Simulation summary

| Formula | System | Theory | Remark | Mean total intrinsic atomic orbital charge on the outer waters [e] |
|---|---|---|---|---|
| CH₄N₂S(aq) | singlet; ligand, in any protonation state: thiourea | ωB97M-V/SMD//B3LYP-D4 with 12 explicit outer waters | a structure keeps a stray imaginary mode | -0.06 |
| aqueous-phase C₃H₆NO₂S⁻ | singlet, protonated at thiol S; ligand, in any protonation state: L-cysteinate | ωB97M-V/SMD//B3LYP-D4 with 12 explicit outer waters | - | -0.46 |
| aqueous H3NSO3 | singlet, protonated at amide N; ligand, in any protonation state: sulfamate | ωB97M-V/SMD//B3LYP-D4 with 12 explicit outer waters | - | 0.10 |
| aqueous [Rh(OH)2(H2O)4]⁺ | octahedral, singlet | ωB97M-V/SMD//B3LYP-D4 with 12 explicit outer waters | - | 0.26 |